Simulation summary

formula; symmetry; method; bulk modulus [GPa]
PdMn7; Im-3m; HSE06; 71
Li2SrSe2; P-3m1; PBEsol; 40
Al3IrLa; I4mm; PBEsol; 98
MgRb2SiTe4; I-42m; PBEsol; 18
MnCa2I6; P-31m; LDA; 20
Cd2HgBeS4; Pmm2; PET-OMat-S (machine-learned potential); 57
Al6Ga2Ru; P-62m; PBEsol; 98
CuHg2InTe4; I-42m; PBEsol; 46
NiFe2Pt; R-3m; PBEsol; 222
Ge3Si2C; P3m1; PBEsol; 92
LuNaTe2; P-3m1; BEEF-vdW; 31
GeSi7; R3; PBEsol; 87
GaCuLaSr; F-43m; PET-MAD-S 1.6 (machine-learned potential); 43
SnIrHfLi; F-43m; PBEsol; 157
GaTaHfC; P-3m1; PET-OMAD-S (machine-learned potential); 157
CuIn2Pd5; I4/mmm; SevenNet-0 (machine-learned potential); 138